With r2SCAN+rVV10, we obtain for a film of SnO2 (100) on RuSi (100), lattice match 2 a work of separation (WoS) of 1.94 J/m^2, a shortest film–substrate distance of 1.63 angstrom and an interfacial dipole energy of 1.19 eV.

Calculations on the (111) face of Er2Ir6B in Fm-3m, No. 225 with GGA-PBEsol yield a workfunction of 4.80 eV.

With r2SCAN+rVV10 with HSE06 band edges, we obtain for a GaS (0001)/KErS2 (0001) stack (remark: 4f levels left out) a ΔE_v (GaS relative to KErS2) of -1.77 eV and a ΔE_c (GaS relative to KErS2) of -2.69 eV.

With r2SCAN+rVV10 with HSE06 band edges, we obtain for Mo(110) on HfO2(001) (baddeleyite structure) an n-SBH of 1.54 eV.

With r2SCAN meta-GGA, we obtain for BiGaGe7O18 in P42nm, No. 102 a formation energy from the elements of -1.69 eV atom⁻¹.

Calculations on a BeTe (110)/BP (110) stack with r2SCAN+rVV10 with HSE06 band edges yield a ΔE_v (BeTe relative to BP) of -0.308 eV and a ΔE_c (BeTe relative to BP) of 0.126 eV.

With r2SCAN+rVV10, we obtain for a film of SrF2 (110) on Ge (110), lattice match 2 a work of separation (WoS) of 0.517 J/m^2, a shortest film–substrate distance of 2.05 angstrom and an interfacial dipole energy of -2.99 eV.

With r2SCAN+rVV10, we obtain for R-3c TeO3(01-12) on P63mc ZnO(10-10) a work of separation (WoS) of 1.58 J/m^2, a shortest film–substrate distance of 1.88 angstrom and an interfacial dipole energy of 2.33 eV.

Calculations on a film of Ni3Sn4 (001) on NiSi (111) with r2SCAN+rVV10 yield a work of separation (WoS) of 2.83 J/m^2, a shortest film–substrate distance of 2.25 angstrom and a Φ(Ni3Sn4) − Φ(NiSi) of -0.100 eV.

Calculations on Ta4NiAs in I422 (partner: Cu(111)) with r2SCAN meta-GGA yield a r2SCAN work of adhesion to Cu(111) of 3.53 J/m^2 and a wetting ratio with the copper (111) surface calculated using the r²SCAN meta-GGA of 1.12.

Calculations on the PdTe2/GeSe monolayer contact with r2SCAN+rVV10 yield a work per unit area to rigidly separate the interface of 0.387 J/m^2, a height of the monolayer above the substrate surface of 3.22 angstrom, a WF of the contact of 4.79 eV and a vacuum-level shift ΔE_vac upon sheet adsorption of -0.153 eV.

Calculations on the Sb (01-12)/PtTe2 monolayer contact with r2SCAN+rVV10 yield a work per unit area to rigidly separate the interface of 0.398 J/m^2, a height of the monolayer above the substrate surface of 3.32 angstrom, a WF of the contact of 4.26 eV and a vacuum-level shift ΔE_vac upon sheet adsorption of 0.175 eV.

With r2SCAN+rVV10, we obtain for a film of SrTiO3 (100) on cubic LaAlO3 (100), lattice match 2 a work of separation (WoS) of 2.91 J/m^2, a shortest film–substrate distance of 1.84 angstrom and an interfacial dipole energy of -2.53 eV.

Calculations on LiH (100) contacted by WC (10-10), lattice match 2 with r2SCAN+rVV10 with HSE06 band edges (remark: this method failed a lab check: a barrier's change between two metals on one substrate) yield an n-SBH of 2.82 eV and a p-SBH of 1.15 eV.

Calculations on a LiBr (100)/Cu2GeSe3 (010) stack, lattice match 2 with r2SCAN+rVV10 with HSE06 band edges yield a ΔE_v (LiBr relative to Cu2GeSe3) of -2.44 eV and a ΔE_c (LiBr relative to Cu2GeSe3) of 3.21 eV.

With r2SCAN+rVV10 with HSE06 band edges, we obtain for an YTaO4 (010)/YNbO4 (010) stack a ΔE_v (YTaO4 relative to YNbO4) of 0.0162 eV and a ΔE_c (YTaO4 relative to YNbO4) of 0.465 eV.

Calculations on a bilayer with HfS2 on top of WSeS with r2SCAN+rVV10 with HSE06 band edges yield a ΔE_c (HfS2 relative to WSeS) of -0.863 eV.

Calculations on a TiO2 (110) [P42/mnm]/HfSiO4 (100) stack with r2SCAN+rVV10 with HSE06 band edges yield a ΔE_v (TiO2 relative to HfSiO4) of 1.60 eV and a ΔE_c (TiO2 relative to HfSiO4) of -2.32 eV.

With HSE06+SOC, we obtain for the Al0.1875Ga0.8125P0.875Sb0.125/GaAs interface (substrate: GaAs(001)) a ΔE_c (GaAs relative to Al0.1875Ga0.8125P0.875Sb0.125) of -0.0861 eV, a ΔE_v (Al0.1875Ga0.8125P0.875Sb0.125 relative to GaAs) of -0.185 eV, a calculated band gap of Al0.1875Ga0.8125P0.875Sb0.125 of 1.58 eV and a calculated band gap of GaAs of 1.30 eV.

Calculations on Th2SnO2 in I4/mmm, No. 139 with r2SCAN meta-GGA yield a formation energy from the elements of -2.76 eV atom⁻¹.

With r2SCAN+rVV10 with HSE06 band edges, we obtain for a PbI2 (0001) [4H polytype]/InSiTe3 (0001) stack a ΔE_v (PbI2 relative to InSiTe3) of -1.06 eV and a ΔE_c (PbI2 relative to InSiTe3) of 0.265 eV.

Calculations on a SrO (100)/Hf2N2S (0001) stack, lattice match 2 with r2SCAN+rVV10 with HSE06 band edges yield a ΔE_v (SrO relative to Hf2N2S) of -2.18 eV and a ΔE_c (SrO relative to Hf2N2S) of 0.841 eV.

With HSE06+SOC, we obtain for the In0.5Al0.1875Ga0.3125As/InAlP (In fraction 0.5625) interface (substrate: InP(001)) a ΔE_c (In0.5625Al0.4375P relative to In0.5Al0.1875Ga0.3125As) of 0.496 eV, a ΔE_v (In0.5Al0.1875Ga0.3125As relative to In0.5625Al0.4375P) of 0.412 eV, a calculated band gap of In0.5Al0.1875Ga0.3125As of 0.931 eV and a calculated band gap of In0.5625Al0.4375P of 1.84 eV.

Calculations on a bilayer with GeSe on top of WSi2N4 with r2SCAN+rVV10 with HSE06 band edges yield a ΔE_c (GeSe relative to WSi2N4) of -0.151 eV.